NH$_{2}$ overlayer on the Al-terminated (110) face of γ-TiAl, 1.37 nm² cell; optB88-vdW//rev-vdW-DF2 (remark: not checked against measurements; at best metastable in rev-vdW-DF2; a forced packing, past saturation); mean reaction energy per adsorbate for forming the adlayer from NH$_{3}$(g) and H$_{2}$(g), at 17.5 nm⁻² -0.12 eV
(0001)-oriented α-Al$_{2}$O$_{3}$ with its surface hydroxylated to 15.3 bridging OH per nm², surface O atom (bonded to 2 Al, and to Hf of the adsorbate; accepting an H bond from O; level with the adsorbate-free surface's top heavy atom) beside the adsorbed product of the step O-H* + HfBr4 → O-HfBr3* + HBr, coverage 0.73 per nm²; r²SCAN ΔSCF on r²SCAN+rVV10 geometries (remark: its lab check passed, but had no case like this; the product may have lower forms); O 1s BE (vs. E$_{vac}$ of the adsorbate-free surface, one-point calibration to experiment) 534.15 eV; O 1s chemical shift referenced to the substrate's own O 1s line -0.09 eV; O 1s BE shift from the substrate line (initial-state part only) 0.21 eV; final-state (screening) contribution to the O 1s binding energy shift from the substrate line -0.30 eV